Calculated properties

r²SCAN run on ZnSc3B5 (Cmcm, orthorhombic) finished: G = 133 GPa, Young's modulus E = 311 GPa
r²SCAN run on Ti4AlN5 (R-3m, rhombohedral) finished: G = 200 GPa, Young's modulus E = 488 GPa
r2SCAN+rVV10 run on emplectite (CuBiS2) finished: G = 27 GPa, Young's modulus E = 70 GPa
r²SCAN run on Ca2Mg(CO3)3 (P31c) finished: G = 31 GPa, Young's modulus E = 84 GPa
r2SCAN+D4 run on Li2Ge2S5 (Pmm2, orthorhombic) finished: G = 18 GPa, Young's modulus E = 47 GPa
r²SCAN run on SnAgNaS3 (Cc, monoclinic) finished: G = 9 GPa, Young's modulus E = 25 GPa
r2SCAN+rVV10 run on InAs2Se6 (C2/c, monoclinic) finished: G = 8 GPa, Young's modulus E = 20 GPa
r2SCAN+rVV10 run on Be2PoTe (R3m) finished: G = 39 GPa, Young's modulus E = 94 GPa
r²SCAN run on AlRh4Sc3 (R-3m, rhombohedral) finished: G = 74 GPa, Young's modulus E = 193 GPa
GGA-PBEsol run on epsilon-titanium monoxide finished: G = 145 GPa, Young's modulus E = 362 GPa
r²SCAN run on Ag5NaSi3O9 (P2_12_12_1, orthorhombic) finished: G = 13 GPa, Young's modulus E = 37 GPa
r2SCAN+rVV10 run on Tl2PdAs4Se6S2 (P-1) finished: G = 8.8 GPa, Young's modulus E = 23.4 GPa